Computed values

* cubic TaC in No. 225, Pd interstitial defect: PBEsol on r2SCAN geometries (remark: not checked against measurements; it pushes an atom of C off its site) dissolution energy of Pd, referenced to bulk Pd 8.39 eV
* GeSe2 with an amorphous structure, one H2O molecule, most favorable site in one cell, center to nearest glass atom 3.08 Å before insertion, shortest contact after insertion 2.54 Å for H–Se: PBE0-D3(BJ) on r2SCAN+rVV10 geometries (remark: not checked against measurements; a learned potential made the glass) E_sol (vs. free gas, < 0 if bound) -0.51 eV
* tetragonal Ru2Al3 in No. 139, Ir on the Ru site: r2SCAN meta-GGA (remark: not checked against measurements) dissolution energy of Ir with elemental bulk Ir and Ru as reference states -0.75 eV
* ZrSiO4 with an amorphous structure, one Kr atom, most favorable site in one cell, center to nearest glass atom 2.41 Å before insertion, shortest contact after insertion 2.69 Å for Kr–O: r2SCAN+rVV10 (remark: not checked against measurements; a learned potential made the glass) E_sol (vs. free gas, < 0 if bound) 0.84 eV, ZPE term in the dissolution energy 0.02 eV
* amorphous Y2Si2O7, one He atom, at one cell's lowest site, centred 2.57 Å from the nearest atom of the undisturbed glass, closest contact He to O 2.59 Å: PBE0-D3(BJ) on r2SCAN+rVV10 geometries (remark: not checked against measurements; a learned potential made the glass) E_sol (vs. free gas, < 0 if bound) 0.04 eV
* TiSi2 in Cmcm, I trapped at a vacancy of Ti, I next to 10 Si and 3 Ti, one Si atom moved from its own site to a site of Ti, including the vacancy's formation, I taken from I2 gas, removed Ti referred to the pure element: r2SCAN+rVV10 on rescaled r2SCAN geometries (remark: not checked against measurements) solution energy without ZPE correction 8.28 eV, dissolution energy with r2SCAN zero-point correction 8.31 eV
* cubic ScAl in No. 221, Y on the Al site: RPBE on r2SCAN geometries (remark: not checked against measurements) dissolution energy of Y with elemental bulk Y and Al as reference states 1.56 eV
* tetragonal Ti2N in No. 136, V_Ti–I complex, I in V_Ti (8 Ti, 2 N nearby), displaced host N, solution energy with vacancy formation, I from HI, H2 released, μ_Ti = elemental Ti: PBEsol on rescaled r2SCAN geometries (remark: not checked against measurements) solution energy without ZPE correction 4.83 eV, dissolution energy with r2SCAN zero-point correction 4.85 eV